Computed values

formula; symmetry; case; method; remark; result; lab value
cubic Li3Sb; -; +2.4% shear strain between [110] and [001]; PBEsol+SOC; -; calculated band gap 0.5 eV; unstrained Li3Sb (β, Fm-3m): band gap = 1.25 eV
CInLi; F-43m; -; PET-OMat-S+D3(BJ) (machine-learned potential); -; bulk modulus 91 GPa; -
ScSnY; P4/nmm; -; HSEsol; -; "elastic constant C33 173.5 GPa; elastic constant C44 44.41 GPa; Poisson's ratio (Hill average) 0.222; longitudinal speed of sound in a polycrystal 5.069 km/s; transverse speed of sound in a polycrystal 3.031 km/s; elastic Debye temperature 338.3 K"; -
Hf3Zn; P4/mmm; -; HSE06 hybrid DFT; -; calculated band gap 0.0 eV; -
ordered Cd0.5Zn0.5Se0.5Te0.5; R3m; -; DFT (PBEsol); without LO-TO splitting; top optical phonon 183 cm⁻¹; -
SrMgSi4; P6/mmm; -; PET-MAD-S 1.6 (machine-learned potential); -; "elastic constant C44 38.23 GPa; Poisson's ratio (Hill average) 0.242; longitudinal speed of sound in a polycrystal 5.267 km/s; transverse speed of sound in a polycrystal 3.072 km/s; elastic Debye temperature 376.6 K"; -
ordered In0.5Ga0.5As0.25P0.75; R3m; at 2 GPa; SOGGA; without LO-TO splitting; top optical phonon 480 cm⁻¹; -
CrNTi; P4/nmm; -; MACE-MPA-0 (machine-learned potential); -; volume 10 Å³ per atom; -
F3PS; Pmn2_1; at 1 GPa; PET-MAD-S 1.6+D3(BJ) (machine-learned potential); without LO-TO splitting; top optical phonon 947 cm⁻¹; -
Br6Cs2NaSb; Fm-3m; -; DFT (PBEsol); -; volume 36 Å³ per atom; -
Ba2VO4; I4/mmm; -; HSE03; without LO-TO splitting; top optical phonon 585 cm⁻¹; -
MgO6P2; P-31m; -; EV93; -; "mean electronic relative permittivity 3.069; long-wavelength refractive index (mean over directions) 1.752; birefringence (extraordinary less ordinary index) -0.153"; MgO6P2 (amorphous): refractive index = 1.4974 (at 546.06 nm, melt-quenched glass)
Ba2GeZn; Fm-3m; -; SevenNet-0 (machine-learned potential); -; energy of formation -0.4 eV per atom; -
AlRh2Si; P4/mmm; -; r2SCAN meta-GGA; -; "density 8.275 g/cm³; mean distance to the nearest neighbour 2.535 Å; lattice constant a 2.837 Å; lattice constant c 6.507 Å; mean distance from the Al site to its 14 nearest neighbours 2.811 Å"; -
InNY2Zr; P4/mmm; -; r2SCAN+rVV10; -; volume 21 Å³ per atom; -
C2SiTi; P-4m2; at 10 GPa; HLE17; -; calculated smallest direct gap 0.850 eV; -
As3Ca2Cd2K; R-3m; -; LAK; -; calculated smallest direct gap 0.536 eV; -
BiSbSTe2; C2/m; -; DFT-LDA; -; volume 30 Å³ per atom; -
MgGeP2; P-4m2; -; r2SCAN meta-GGA; without LO-TO splitting; top optical phonon 392 cm⁻¹; -
Hf4InNb4Zn; Cmmm; -; DFT (PBEsol); -; lowest optical phonon at the zone centre (negative if imaginary) 70.25 cm⁻¹; -
CdPd2V; Cmmm; -; SevenNet-0 (machine-learned potential); -; highest zone-centre vibration of the computed cell 244.5 cm⁻¹; -
chalcopyrite As2MgSi; I-42d; -; DFT (PBEsol); -; "lowest optical phonon at the zone centre (negative if imaginary) 71.01 cm⁻¹; mean lattice thermal conductivity at 300 K 11.68 W/(m K); lattice thermal conductivity across the c axis at 300 K 11.94 W/(m K); lattice thermal conductivity along the c axis at 300 K 11.17 W/(m K); mean lattice thermal conductivity at 300 K with a single isotope of each element 11.80 W/(m K)"; -
AgCuN2O2Pb2; Pm; -; r2SCAN meta-GGA; -; density of states within about 0.2 eV of the Fermi level 0.197 states/eV per atom; -
BrClH2Na4; P2/m; at 6 GPa; DFT (PBEsol); without LO-TO splitting; top optical phonon 823 cm⁻¹; -